First-principles data

gas-phase DI process e⁻ + CoH(CO)$_2$ → 2e⁻ + CoH(CO)⁺ + CO by PBE0-D3(BJ)//ωB97X-D3(BJ) (remark: not checked against measurements; a ground state's spin is unsure) => E$_{th}$ (thermochemical, 0 K) 9.25 eV
amorphous In-Zn oxide (In:Zn = 1:3), Zn atom (bonded to 4 O; 3.87 Å from the defect) at an O vacancy holding two H (charge +2; as one H on metal and a hydroxyl; the missing O was bonded to 3 In and 1 Zn; nearest metals Zn at 2.1 Å, In at 2.1 Å, In at 2.2 Å, In at 2.7 Å and Zn at 2.8 Å) by LAK on r²SCAN geometries (remark: such values missed their lab check; a learned potential made the glass) => QCC C_Q for Zn-67 -18.8 MHz
decomposition of adsorbed IrO(chd) to adsorbed IrO and adsorbed 1,3-cyclohexadiene on Ir(111), chd: 1,3-cyclohexadiene by harmonic transition-state theory on rev-vdW-DF2 (remark: this method missed its lab check on barriers) => log10(k$_f$/s⁻¹) at 200 °C -2.4, log10(k$_f$/s⁻¹) at 300 °C 0.2, log10(k$_f$/s⁻¹) at 400 °C 2.0, log10 of the reverse rate coefficient in s⁻¹ per surface site at 300 °C, for unit coverages of the reacting species -6.0
gas-phase reaction TeCl(OSiMe3) → TeCl + OSiMe3 by a collision-limit estimate on CCSD(T)//PBE0-D3(BJ) (remark: not checked against measurements; spin-orbit coupling is treated only roughly) => log10 of an upper bound on the high-pressure rate constant in s⁻¹ at 200 °C -12.9, log10 of an upper bound on the high-pressure rate constant in s⁻¹ at 300 °C -7.5, log10 of an upper bound on the high-pressure rate constant in s⁻¹ at 400 °C -3.6
TaC (Fm-3m), F$_{\mathrm{i}}$ defect, F pushes one C aside and takes its lattice position, F$_2$ atmosphere at 1 bar, barring compound formation by r²SCAN+rVV10 on rescaled r²SCAN geometries (remark: not checked against measurements) => log10 of the fluorine solubility (atoms per host atom) at 100 °C -38.1, log10 of the fluorine solubility (atoms per host atom) at 400 °C -22.5, log10 of the fluorine solubility (atoms per host atom) at 800 °C -15.2
tetragonal BaTiO$_3$(001) film (space group P4mm) between two short-circuited SrO-terminated SrRuO$_3$(001) electrodes, 17 cation planes thick, ending in TiO2, cubic perovskite SrRuO3 strained to fit the film, abrupt single-domain model, with Hf in place of all the outermost cations at its top interface by PBEsol on r²SCAN+rVV10 geometries (remark: not checked against measurements) => energy of the up-polarized state relative to the down-polarized state 0.03 J m⁻²
gaseous NH2 by ωB97X-D3(BJ) => μ$_{tot}$ 1.95 D
HfO$_2$ (Pca2₁) doped with Si at 6.25% of the cation sublattice, zero external stress, one Hf$_{30}$Si$_2$O$_{64}$ SQS supercell, one domain, index 1 for the long axis and 3 for the polar axis, pointing along P relative to fluorite by r2SCAN meta-GGA (remark: not checked against measurements; uncertain, as one strain is very soft) => d33 piezoelectric coefficient -4.0 pm/V, d31 piezoelectric coefficient -11.2 pm/V, d32 piezoelectric coefficient 0.6 pm/V, d15 piezoelectric coefficient -22.2 pm/V, d24 piezoelectric coefficient 7.3 pm/V